- LaYAl₂O₆ (space group R32, #155), biaxial ε_∥ = +2.4%, (0001) plane: GW (G0W0 from PBEsol) theoretical bandgap energy 6.83 eV